Ta2Si (space group I4/mcm), free-standing 0.65 nm diameter [110] nanowire, 18 atoms per repeat, as Ta12Si6; r2SCAN (remark: not checked against measurements; magnetic here, unlike the bulk, perhaps spuriously); excess energy over the bulk crystal (0 K): 1.813 eV/atom; excess energy per nominal surface area (0 K): 2.94 J/m²
Co (space group P6₃/mmc, No. 194), free-standing wire, 1.52 nm across and running along [21̄1̄0],, 43 atoms per unit cell; PBEsol (remark: not checked against measurements); excess energy over the bulk crystal (0 K): 0.489 eV/atom; excess energy per nominal surface area (0 K): 2.88 J/m²
Al₃Ir (space group P6₃/mmc, No. 194), free-standing wire, 0.82 nm across and running along [0001],, Al₂₀Ir₇ per period, 27 atoms in total; RPBE on rescaled r2SCAN geometries (remark: not checked against measurements; partly reconstructed from the ideal cut); excess energy over the bulk crystal (0 K, surplus atoms referred to Ir metal): 0.623 eV/atom; excess energy per nominal surface area (0 K, surplus atoms referred to Ir metal): 1.32 J/m²
TaC (space group Fm3̄m, No. 225), free-standing wire, 1.04 nm across and running along [110],, Ta₁₂C₁₂ per period, 24 atoms in total; RPBE on rescaled r2SCAN geometries (remark: not checked against measurements); excess energy over the bulk crystal (0 K): 0.794 eV/atom; excess energy per nominal surface area (0 K): 2.93 J/m²
Ru₂Si (space group Pnma, No. 62), substrate-free layer, 0.8 nm thick, parallel to the (010) plane, thickness of 4 atomic planes; RPBE on rescaled r2SCAN geometries (remark: not checked against measurements); excess energy over the bulk crystal (0 K): 0.417 eV/atom; excess energy per nominal surface area (0 K): 2.02 J/m²
RuAl (space group Pm3̄m, No. 221), free-standing wire, 1.83 nm across and running along [110],, Al₄₂Ru₄₂ per period, 84 atoms in total; RPBE on rescaled r2SCAN geometries (remark: not checked against measurements); excess energy over the bulk crystal (0 K): 0.435 eV/atom; excess energy per nominal surface area (0 K): 2.35 J/m²
Cu2Al3 (space group P-3m1), free-standing 2.91 nm thick (10-10) film, 25 atomic layers, both faces Al-terminated; RPBE on rescaled r2SCAN geometries (remark: not checked against measurements); excess energy over the bulk crystal (0 K, surplus atoms referred to Al metal): 0.072 eV/atom; excess energy per nominal surface area (0 K, surplus atoms referred to Al metal): 1.11 J/m²
Pt₂Si (space group I4/mmm, No. 139), substrate-free layer, 1.43 nm thick, parallel to the (112) plane, thickness of 7 atomic planes; RPBE on rescaled r2SCAN geometries (remark: not checked against measurements); excess energy over the bulk crystal (0 K): 0.162 eV/atom; excess energy per nominal surface area (0 K): 1.17 J/m²